Computed values

[r²SCAN-D4//PBE0-D3(BJ)] the gas-phase reaction ZnCl(OEt) → ZnHCl + MeCHO (remark: not checked against measurements): reaction enthalpy at 298 K = 82.5 kJ/mol
[ωB97M-V//PBE0-D3(BJ)] gas-phase reaction RuHF5 → RuF4 + HF (remark: not checked against measurements; a species has a lower, rearranged form): reaction enthalpy at 298 K = -240.1 kJ/mol, ΔG (298 K, 1 bar) = -281 kJ/mol, ΔG (500 K, 1 bar) = -309 kJ/mol, ΔG (700 K, 1 bar) = -336 kJ/mol
[ωB97M-V//PBE0-D3(BJ)] gas-phase reaction RuF5 + NH3 → RuF4(NH2) + HF (remark: not checked against measurements): reaction enthalpy at 298 K = -91.5 kJ/mol, ΔG (298 K, 1 bar) = -86 kJ/mol, ΔG (500 K, 1 bar) = -83 kJ/mol, ΔG (700 K, 1 bar) = -81 kJ/mol
[ωB97M-V//PBE0-D3(BJ)] gas-phase reaction SiH3(OPh) → SiH2 + phenol (remark: not checked against measurements): reaction enthalpy at 298 K = 303.8 kJ/mol, ΔG (298 K, 1 bar) = 257 kJ/mol, ΔG (500 K, 1 bar) = 224 kJ/mol, ΔG (700 K, 1 bar) = 191 kJ/mol
[PW6B95-D3(BJ)//ωB97X-D3(BJ)] the gas-phase abstraction Hf(N(CH3)2)4 + H → Hf(CH3NCH2)(N(CH3)2)3 + H2 (remark: the same calculation in ωB97M-V missed its lab check on transition metals' reaction enthalpies): enthalpy of reaction at 298 K = -66.1 kJ/mol
[PW6B95-D3(BJ)//ωB97X-D3(BJ)] gas-phase ligand exchange CuI + SiH3N(CH3)2 → Cu(N(CH3)2) + SiH3I (remark: not checked against measurements): enthalpy of reaction at 298 K = 162.6 kJ/mol
[r²SCAN-D4//PBE0-D3(BJ)] gas-phase reaction Y(MeCp)3 + NH3 → Y(MeCp)2(NH2) + MeCpH (remark: not checked against measurements): reaction enthalpy at 298 K = 74.7 kJ/mol
[CCSD(T)//ωB97X-D3(BJ)] gas-phase addition of HCl to VOCl3 to form V(OH)Cl4 (remark: not checked against measurements): enthalpy of reaction at 298 K = 103.9 kJ/mol